Simulation summary

Within HISS, Ga-vacancy defect near the interface of a pseudomorphically strained Al₀.₂₅Ga₀.₇₅N epilayer on GaN(0001) (1.6 Å into the Al0.25Ga0.75N from interface 1, the Ga face, (0001), of GaN against Al0.25Ga0.75N, at a site bonded to 4 N) (remark: one site in one model; shallow levels aren't counted; the defect moves or rebonds away from this site; a broken-symmetry spin state) is found to have a lowest-energy charge state with the Fermi level at the GaN valence band edge of 4 e and a stable charge state at the CBM of GaN of -3 e.